First-principles data

ZrSn3S4Se4 (space group P3m1) by LAK (remark: doubtful: it includes the strain energy of another functional's geometry) => E_form -0.7 eV atom⁻¹
Sn5Ge3 (space group P-43m), +2.4% biaxial strain in the (001) plane, other dimensions held by PBEsol => N(E) within ~0.2 eV of EF 0.087 states/eV per atom, strain-induced change in total energy 10.79 meV/atom, avg. in-plane stress (+ = tension) 2.368 GPa
titanium orthosilicate (TiSiO4) (space group No. 3), +3% strain applied along the [001] axis by PBEsol+U => calculated band-gap energy 4.2 eV
InYN2 (space group No. 11) by PET-OMAD-S (machine-learned potential) => K0 164 GPa
ordered ZnS0.8Se0.2 (space group No. 160), at p = 12 GPa by PBE+D4 => average electron effective mass 0.19 m₀
SnSeS, atomically thin sheet, +1.5% in-plane biaxial strain by HSE06@PBE => electron affinity χ 5.0 eV
B2 osmium monosilicide, +1.5% shear, axes [110] and [001] by PBEsol => avg. NN distance rNN 2.527 Å, smallest first-neighbour distance of silicon 2.527 Å, first-shell Si bond distance (max.) 2.563 Å
Zn2Cd2S3Se (space group No. 156) by Stillinger-Weber (force field) => average volume per atom 23 Å3/atom